AFQMC run on CaBePH (P3m1) finished: cohesive energy per atom = 3.666 eV/atom
r2SCAN run on MgSiPAs (I212121) finished: volume per atom = 22.1 Å³/atom
BEEF-vdW run on Sc2ZrGaC (P4/mmm) finished: calculated E_g = 0.00 eV
PET-OMat-S (machine-learned potential) run on Mg2Zn6S5Se3 (P3m1) finished: ΔE_f = -0.90 eV/atom